According to scalar-relativistic LDA, an isolated pair of neutral Co and Sb atoms (lowest electronic state found, head-on collision, by centre-of-mass energy) (remark: not checked against measurements) has a minimum interatomic separation R_min in a collision at 1000 eV of 0.617 Å and a minimum interatomic separation R_min in a collision at 3000 eV of 0.4452 Å.
According to HSE06 ΔSCF on r2SCAN geometries, an In atom (with a share of the trapped electrons; neighbours O at 2.13, 2.15 and 2.16 Å; nearest metal Zn at 2.51 Å; 2.85 Å from the defect) at interstitial H (charge -1; as a hydroxyl; nearest metals Ga at 2.4 Å, In at 2.5 Å, Zn at 2.7 Å, In at 2.9 Å and In at 3.0 Å) in low-density a-InGaZnO4 model with ρ = 4.75 g·cm⁻³ (remark: not checked against measurements; a learned potential made the glass; metals trap two of the electrons, and in HSE06 such forms are almost never as stable as charge +1; without the cell's charged background, about 0.2 eV higher per unit of positive charge) has an E_B(In 3d) − ⟨E_B(In 3d, defect-free film)⟩ of -0.67 eV.
According to ωB97M-V//ωB97X-D3(BJ), the gas-phase dissociative ionization e⁻ + Rh(C5Me5)(C2H4) → Rh(C2H4) + C5Me5⁺ + 2 e⁻ (remark: not checked against measurements) has a thermochemical threshold at 0 K of 9.98 eV.
According to r2SCAN+rVV10, a freestanding (100)-oriented monoclinic HfO2 (P21/c) thin film with a thickness of 7 cation layers (bare) (remark: not checked against measurements) has a mean cation–O bond length for 2-coordinate O on the higher-vacuum-level side of 1.97 Å, an average net Bader charge of O with 2 cation neighbors at the face with the higher E_vac of -1.21 e, a mean cation–O bond length for 4-coordinate O on the higher-vacuum-level side of 2.23 Å and an average net Bader charge of O with 4 cation neighbors at the face with the higher E_vac of -1.38 e.
According to r2SCAN+rVV10//rev-vdW-DF2, CH3NHC on the (111) surface of copper (remark: the same calculation in rev-vdW-DF2 missed its lab check) has a formation energy E_f with respect to gaseous CH4, NH3 and H2 of 3.18 eV.
At the RPBE ΔSCF on r2SCAN+rVV10 geometries level, a B atom (bonded to 3 F, and to 2 Ru of the surface) of intact adsorbed BF3 on RuAl(110) (clean surface) (coverage 1.00 per nm²) (remark: not checked against measurements) shows a ΔE_B(B 1s) relative to B bound to 3 F in BF3(g), with the adsorbate-free work function φ added to the Fermi-referenced E_B of -5.22 eV.
According to ωB97M-V//ωB97X-D3(BJ), the gas-phase dissociation CH2FBr⁺ → CHFBr⁺ + H (remark: not checked against measurements) has a dissociation energy at 0 K of 1.76 eV.
At the r2SCAN+rVV10 level, the reaction Ru(PhEt)(Et-chd) → Ru(PhEt)* + Et-chd* (Ru(PhEt)(Et-chd) = (1-ethyl-1,4-cyclohexadiene)(ethylbenzene)ruthenium) at a full inhibitor layer of acetylacetone (enol) (bound by Hacac → C5H7O2* + ½ H2; 2.5 per nm²), less one molecule per cell, on clean Ru(0001) (1.57 nm² cell) (remark: not checked against measurements; from a constrained structure, not a true saddle; the inhibitors move aside, over an unknown barrier) shows a transition-state energy referenced to the reactants at infinite separation of 1.54 eV, an E_TS − E_IS, with the adsorbed state as initial state (IS) of 2.82 eV and a ΔE‡ shift of the TS level by the inhibitor (inhibited − uninhibited, best site on each) of 3.65 eV.
At the rev-vdW-DF2//r2SCAN+rVV10 level, the reaction HF(g) → HF(surface, split or whole) on initially clean bixbyite Y2O3(111) after adsorption of 6.2 HF/nm² (1.94 nm² cell) (remark: not checked against measurements; a rebuilt layer, which a real surface needn't reach) shows a coverage-averaged reaction energy, 0 → this coverage of -2.15 eV and a coverage-averaged reaction energy, 4.6 nm⁻² → this coverage of -1.66 eV.
According to r2SCAN-D4//ωB97X-D3(BJ), the dissociative attachment process e + RuS2 → S⁻ + RuS in the gas phase (remark: not checked against measurements; a ground state's spin is unsure) has a thermochemical threshold at 0 K of 1.87 eV.
At the r2SCAN+rVV10 level, the reaction HexSH → C6H13S* + H* (by S-H scission, opening one of the surface's Si-O bonds; HexSH = hexanethiol) on methylated amorphous SiO2 (a model of SiOCH), with 2.8 Si-CH3 and 1.4 OH per nm² (1.45 nm² cell) (remark: one patch of a glass that a learned potential made; the slab may have a lower form) shows a r(H–O) for the bond formed, product structure of 0.97 Å and a r(S–Si) for the bond formed, product structure of 2.16 Å.
According to rev-vdW-DF2, the reaction Ni(tmeda)* + O* → Ni(CH3N(CH3)CH2CHN(CH3)CH3)* + OH* on Ni(111) (tmeda: tetramethylethylenediamine) (remark: this method puts whole depositions too far uphill) has a reaction energy at infinite separation of the adsorbed species of 0.67 eV.